First-principles data

- PbZn4Se5 (I4/mmm), pressurized to 4.5 GPa: vdW-DF2 mean atomic volume 22.5 Å³/atom
- TaCrMo2N4 (P-6m2), [11-20] axis strained uniaxially by -0.75%: r²SCAN electronic DOS in a window of about ±0.2 eV centered on the Fermi energy 0.475 states/eV per atom, strain energy Es 0.901 meV per atom, axial stress under uniaxial loading (tensile positive) -3.925 GPa